At the DFT-r2SCAN level, aluminum solute at the Σ3[1-10](112) symmetrical tilt grain boundary in body-centered cubic molybdenum (Mo substitutional site, 1.4 Å off the boundary plane, 1 solute/0.73 nm²) (remark: this method missed its lab check) shows a dopant or impurity segregation energy, bulk Mo substitutional site as zero (negative if trapped) of -0.03 eV.